Computed values

Within ωB97M-V/SMD//B3LYP-D4 with 12 explicit outer waters plus a DLPNO-CCSD(T) correction found without them, the acid dissociation [ReO₃F(H₂O)₂] ⇌ [ReO₃F(OH)]⁻ + H₂O + H⁺ in aqueous solution (remark: the same calculation in ωB97M-V/SMD missed its lab check; the method's mean absolute error on like measurements is 1.9 log units) is found to have a −log₁₀ K_a (T = 25 °C) of 6.7. Within ωB97M-V/SMD//B3LYP-D4 with 12 explicit outer waters plus a DLPNO-CCSD(T) correction found without them, the loss of H⁺ from the neutral complex [WO₂(H₂PO₄)(OH)(H₂O)₂] to give [WO₂(HPO₄)(OH)(H₂O)₂]⁻ in water (ligand, in any protonation state: phosphate) (remark: the same calculation in ωB97M-V/SMD missed its lab check; the method's mean absolute error on like measurements is 1.9 log units) is found to have a −log₁₀ K_a (T = 25 °C) of 0.8. C₂H₅N₄⁺ = C₂H₄N₄ + H⁺ in aqueous solution (ligand, in any protonation state: 3-amino-1,2,4-triazole) was studied in r2SCAN-D4/SMD//B3LYP-D4 with no outer waters and a literature proton hydration energy (remark: the same calculation in ωB97M-V/SMD missed its lab check; the method's mean absolute error on like measurements is 3.4 log units), where its −log₁₀ K_a (T = 25 °C) equals 4.1. Within LC-ωPBE-D3(BJ)/SMD//B3LYP-D4 with no outer waters and a literature proton hydration energy, the acid dissociation [MoOF(OH)₂(H₂O)₂] ⇌ [MoOF(OH)₃]⁻ + H₂O + H⁺ in aqueous solution (remark: the same calculation in ωB97M-V/SMD missed its lab check; the method's mean absolute error on like measurements is 4.1 log units) is found to have a −log₁₀ K_a (T = 25 °C) of 1.5. the reaction [SeO₂(OH)]⁻(aq) ⇌ [SeO₃]²⁻(aq) + H⁺(aq) was studied in r2SCAN-D4/SMD//B3LYP-D4 with no outer waters and a literature proton hydration energy (remark: the same calculation in ωB97M-V/SMD missed its lab check; the method's mean absolute error on like measurements is 4.0 log units), where its −log₁₀ K_a (T = 25 °C) equals 16.4. the loss of H⁺ from the neutral complex [NbO(C₂H₄NO₂)(OH)₂(H₂O)] to give [NbO(C₂H₄NO₂)(OH)₃]⁻ in water (ligand, in any protonation state: glycinate) was studied in ωB97M-V/SMD//B3LYP-D4 with no outer waters and a literature proton hydration energy (remark: this method missed its lab check; the method's mean absolute error on like measurements is 4.1 log units), where its −log₁₀ K_a (T = 25 °C) equals 7.0 and its Δ_rG⦵(25 °C) equals 39.8 kJ/mol. Within r2SCAN-D4/SMD//B3LYP-D4 with no outer waters and a literature proton hydration energy, [Sb(C₃H₂O₄)(OH)(H₂O)](aq) + H₂O ⇌ [Sb(C₃H₂O₄)(OH)₂(H₂O)]⁻(aq) + H⁺(aq) (ligand, in any protonation state: malonate) (remark: the same calculation in ωB97M-V/SMD missed its lab check; the method's mean absolute error on like measurements is 4.0 log units) is found to have a −log₁₀ K_a (T = 25 °C) of 5.6. the aqueous equilibrium [Al(HSO4)(H2O)5]²⁺ ⇌ [Al(SO4)(H2O)5]⁺ + H⁺ (ligand, in any protonation state: sulfate) was studied in r2SCAN-D4/SMD//B3LYP-D4 with no outer waters and a literature proton hydration energy (remark: the same calculation in ωB97M-V/SMD missed its lab check; the method's mean absolute error on like measurements is 4.0 log units), where its −log₁₀ K_a (T = 25 °C) equals -8.9. Within LC-ωPBE-D3(BJ)/SMD//B3LYP-D4 with no outer waters and a literature proton hydration energy, the aqueous equilibrium [NbO(OH)2(H2O)3]⁺ ⇌ [NbO(OH)3(H2O)2] + H⁺ (remark: the same calculation in ωB97M-V/SMD missed its lab check; the method's mean absolute error on like measurements is 4.1 log units) is found to have a −log₁₀ K_a (T = 25 °C) of 1.4. Within PBE0-D3(BJ)/SMD//B3LYP-D4 with 12 explicit outer waters, the aqueous equilibrium C2H5O7P2³⁻ ⇌ C2H4O7P2⁴⁻ + H⁺ (ligand, in any protonation state: 1-hydroxyethane-1,1-diphosphonate) (remark: the method's mean absolute error on like measurements is 1.6 log units) is found to have a −log₁₀ K_a (T = 25 °C) of 11.3. Within LC-ωPBE-D3(BJ)/SMD//B3LYP-D4 with no outer waters and a literature proton hydration energy, the aqueous equilibrium HI ⇌ I⁻ + H⁺ (remark: the same calculation in ωB97M-V/SMD missed its lab check; the method's mean absolute error on like measurements is 3.8 log units) is found to have a −log₁₀ K_a (T = 25 °C) of -6.3. Within LC-ωPBE-D3(BJ)/SMD//B3LYP-D4 with no outer waters and a literature proton hydration energy, [Si(C₂H₄NO₂)₂(OH)₂](aq) + H₂O ⇌ [Si(C₂H₄NO₂)₂(OH)₃]⁻(aq) + H⁺(aq) (ligand, in any protonation state: glycinate) (remark: the same calculation in ωB97M-V/SMD missed its lab check; the method's mean absolute error on like measurements is 4.1 log units) is found to have a −log₁₀ K_a (T = 25 °C) of 17.6.